Computed values

Crystal, Symmetry, Case, Method, Mean Hf 4f7/2 core-electron binding energy (CEBE) neglecting final-state effects [eV], Initial-state ΔE_B of Hf 4f7/2 (max − min over sites) [eV]
Ca2HfO4, Pbam, element: Hf, "r²SCAN, initial state alone", 11.86, 0.00